DFT results

- orthorhombic MgPt₃O₆ [Cmmm, #65], Na(Mg) center, site fraction 1/6: HSE06 theoretical largest gap near EF 1.465 eV, theoretical E_LUMO − E_HOMO 0.000 eV
- Si3CSn2 [Cm]: r²SCAN theoretical bandgap 0.0 eV
- monoclinic InGaNAs(010) slab [Cm, #8], 9.2 Å thick layer: r²SCAN average nearest-neighbor distance ⟨dNN⟩ 2.123 Å, slab thickness d between the centres of the outermost atoms 8.731 Å, closest atom–atom distance 1.848 Å
- Sc2SnN [P63/mmc], (10-10) surface, 14.1 Å film: r²SCAN D(E) averaged from about 0.2 eV below to about 0.2 eV above EF 0.521 states/eV per atom
- rhombohedral caesium hexafluorobromate [R3̄m, #166], I(Br) center, site fraction 1/4: PET-OMat-S (machine-learned potential) ΔE_sub -3.4 eV
- cubic UNiPt₄ [F4̄3m, #216]: HISS theoretical bandgap 0.0 eV
- trigonal Y₉Al₃N₂ [P3̄m1, #164], V(Al) (q = 0) center (site 2 of 2), 28-atom supercell: LDA D(E) averaged from about 0.4 eV below to about 0.4 eV above EF 0.827 states/eV per atom
- orthorhombic CsRbTe₃ [Cmc2₁, #36]: PBEsol heat of formation -0.7 eV atom⁻¹
- rhombohedral Au₆Zn₈Ga(0001) slab [R3̄, #148], 10.7 Å thick layer: LDA work function Φ 4.6 eV
- YCu₂Si₂, slab model of the (100) surface, thickness ≈ 8 Å: HSE06 work function Φ 4.2 eV
- hexagonal Sc₄SnC₂Se [P6̄m2, #187], V(Sc) (q = 0) center (site 2 of 2), 32-atom supercell: PBEsol D(E) averaged from about 0.4 eV below to about 0.4 eV above EF 0.320 states/eV per atom
- rhombohedral Al₂B₅N₅As₂ [R3m, #160], P(N) center (site 4 of 5), x_P = 5%: r²SCAN D(E) averaged from about 0.4 eV below to about 0.4 eV above EF 0.071 states/eV per atom
- Ca2Cu3ZnGa4 [P-4m2], Sn substituting for Ga (site 3 of 3), 1 in 16: BEEF-vdW (remark: doubtful: it includes the strain energy of another functional's geometry) ΔE_sub 0.1 eV
- hexagonal Zr₆RuSe₂ [P6̄2m, #189]: PBEsol D(E) averaged from about 0.4 eV below to about 0.4 eV above EF 0.786 states/eV per atom, G_VRH 60.61 GPa, Young's modulus (Voigt–Reuss–Hill average) 157.8 GPa, elastic constant C11 205.4 GPa, elastic constant C12 87.36 GPa, elastic constant C13 104.2 GPa
- rhombohedral MgCd₅Te₆ [R3, #146]: HSE06 theoretical largest gap near EF 1.817 eV, theoretical E_LUMO − E_HOMO 1.817 eV
- tetragonal TiFe₂Co₅(100) slab [I4/mmm, #139], 9.6 Å thick layer: r²SCAN (remark: doubtful) average nearest-neighbor distance ⟨dNN⟩ 2.422 Å, slab thickness d between the centres of the outermost atoms 8.343 Å, closest atom–atom distance 2.319 Å
- monoclinic Ti₃InN(010) slab [C2/m, #12], 8.3 Å thick layer: PBEsol D(E) averaged from about 0.2 eV below to about 0.2 eV above EF 0.966 states/eV per atom
- Ta₈Rh, slab model of the (110) surface, approximately 14 Å thick, with V on the outermost Ta sites: HSE06 (remark: doubtful) work function Φ 3.2 eV
- triclinic CuHgF₅ [P1̄, #2], V(F) (q = 0) center (next to 2 Cu), 28-atom supercell: mBEEF net magnetic moment of the simulation cell (spin only) 1 μB, highest spin magnetic moment among all atomic sites 1.089 μB
- Ti4CO5 [P-1], neutral Ti vacancy (next to 2 C and 4 O), 30-atom cell: r²SCAN D(E) averaged from about 0.4 eV below to about 0.4 eV above EF 0.247 states/eV per atom
- monoclinic InGaAl₈P₈Sb₂ [C2, #5]: r²SCAN me* 0.39 m_e
- RhMoO5 [Pmma]: PBEsol mean atomic volume 11 Å³ per atom
- Ta₃AlC₂ MAX phase, Mg(Al) center, site fraction 1/8: HSE06 D(E) averaged from about 0.4 eV below to about 0.4 eV above EF 0.192 states/eV per atom
- trigonal VHfNbC₃(112̄0) slab [P3m1, #156], 9.4 Å thick layer: MACE-MPA-0 (machine-learned potential) surface energy σ 2.5 J m-2